finite-field PBEsol gives those unreacted O-H bonds that were held in place (3 per cell) around the step O-H* + WF6 → O-WF5* + HF on hydroxylated m-HfO2(-111) surface (OH coverage: 2.3 nm⁻² terminal, 2.3 nm⁻² bridging) (A_cell = 1.3 nm²) (remark: not checked against measurements; other bonds also changed, which the equation doesn't show; each bond is taken as a local mode) a summed infrared intensity of their stretches (before the step, field normal to the surface) of 62 km/mol.